DFT results

Calculations on Cl2 Se16 Sn9 [C2/m] (near configuration) with DFT (LDA) (remark: doubtful: it includes the strain energy of another functional's geometry) yield an interaction energy of the pair (negative for attraction) of -0.005 eV.
Calculations on GaSi5N8 [P-1] (far pair) with DFT-PBE yield an interaction energy of the pair (negative for attraction) of -0.194 eV.
With MACE-MPA-0 (machine-learned potential), we obtain for B9GeAl2Sb12 [Cm] (far pair) an interaction energy of the pair (negative for attraction) of -0.117 eV.
Calculations on As3 In8 P6 Ru1 [Cm] (pair arrangement: intermediate) with DFT-PBEsol yield an interaction energy of the pair (negative for attraction) of -0.251 eV.
With MACE-MPA-0 (machine-learned potential), we obtain for Cl1 Te8 Zn9 [Cm] (pair arrangement: intermediate) an interaction energy of the pair (negative for attraction) of 0.301 eV.
Calculations on Pb7 S8 Sb1 [Cm] (near configuration) with DFT-PBE (remark: doubtful: it includes the strain energy of another functional's geometry) yield an interaction energy of the pair (negative for attraction) of 0.032 eV.
With AM05, we obtain for Ag2 Cd3 Hg10 Te15 [P1] (widely separated impurity pair) (remark: doubtful: it includes the strain energy of another functional's geometry) an interaction energy of the pair (negative for attraction) of 0.059 eV.
With MACE-MPA-0 (machine-learned potential), we obtain for P2 S13 Zn15 [P1] (near configuration) an interaction energy of the pair (negative for attraction) of 0.317 eV.
Calculations on In6 Se1 Te7 [R3m] (widely separated impurity pair) with SevenNet-0 (machine-learned potential) (remark: doubtful: it includes the strain energy of another functional's geometry) yield an interaction energy of the pair (negative for attraction) of -0.026 eV.
Calculations on As7 Ga8 Ge1 [Fmm2] (near configuration) with DFT-PBEsol (remark: doubtful) yield an interaction energy of the pair (negative for attraction) of 0.198 eV.
With DFT-PBE, we obtain for Li4Pt4ZnGa7 [Amm2] (middle pair) (remark: doubtful: it includes the strain energy of another functional's geometry) an interaction energy of the pair (negative for attraction) of 0.032 eV.
Calculations on AgCu7PbN3 [Cm] (close pair) with DFT (LDA) (remark: doubtful: it includes the strain energy of another functional's geometry) yield an interaction energy of the pair (negative for attraction) of -1.088 eV.
With MEAM (force field), we obtain for Co2 Fe3 Mn1 Ni10 [Pmm2] (near configuration) (remark: doubtful: the cells may differ in a second way, such as a distortion that only some of them made, so their differences needn't come from the stated change) an interaction energy of the pair (negative for attraction) of -0.033 eV.
Calculations on Ag8Br2SI5 [P3m1] (far pair) with DFT-PBE (remark: doubtful: it includes the strain energy of another functional's geometry) yield an interaction energy of the pair (negative for attraction) of -0.073 eV.
With vdW-DF, we obtain for Pt4 S2 Sb1 Se5 [Cm] (near configuration) (remark: doubtful: it includes the strain energy of another functional's geometry) an interaction energy of the pair (negative for attraction) of -0.279 eV.
With LAK, we obtain for Mg9 S1 Te8 [Cm] (pair arrangement: intermediate) (remark: doubtful: it includes the strain energy of another functional's geometry) an interaction energy of the pair (negative for attraction) of -0.125 eV.
Calculations on C8 N1 Si9 [Cm] (pair arrangement: intermediate) with DFT (LDA) (remark: doubtful) yield an interaction energy of the pair (negative for attraction) of 0.020 eV.
With PET-MAD-S 1.6 (machine-learned potential), we obtain for Sn2Pt2S2SbSe5 [Cm] (close pair) (remark: doubtful: it includes the strain energy of another functional's geometry) an interaction energy of the pair (negative for attraction) of -0.229 eV.
With Tersoff (force field), we obtain for a freestanding sheet of B1 C8 (pair arrangement: intermediate) an interaction energy of the pair (negative for attraction) of -0.017 eV.
Calculations on Cl1 Hf4 S5 Se2 [P3m1] (pair arrangement: intermediate) with PBE+D3(BJ) yield an interaction energy of the pair (negative for attraction) of 0.001 eV.
With PBE+D3(BJ), we obtain for Ca8 Cl15 S1 [Cm] (pair arrangement: intermediate) (remark: doubtful: the cells may differ in a second way, such as a distortion that only some of them made, so their differences needn't come from the stated change) an interaction energy of the pair (negative for attraction) of -3.417 eV.
With DFT-r2SCAN, we obtain for K4 N1 O11 Sb2 Ta2 [Pm] (widely separated impurity pair) (remark: doubtful: it includes the strain energy of another functional's geometry) an interaction energy of the pair (negative for attraction) of -0.561 eV.
Calculations on As4 Cd1 In6 Sb3 [P1] (widely separated impurity pair) with r2SCAN+SOC (remark: doubtful: it includes the strain energy of another functional's geometry) yield an interaction energy of the pair (negative for attraction) of 0.157 eV.
Calculations on C2 P1 Si5 [Cm] (near configuration) with PET-OMAD-S (machine-learned potential) yield an interaction energy of the pair (negative for attraction) of -0.881 eV.